Simulation summary

single Pt atom adsorbed on the W(110) surface at a biaxial tensile strain of 3% by r2SCAN+rVV10 -> distance to the closest W atom at the transition state for the easiest surface hop 2.46 Å, zTS − z_top(clean) for the lowest-barrier hop 1.95 Å, Bader charge at the transition state of the lowest-barrier hop -0.80 e, unsigned Hirshfeld spin moment of the adatom in the transition state for the easiest hop 0.00 μ_B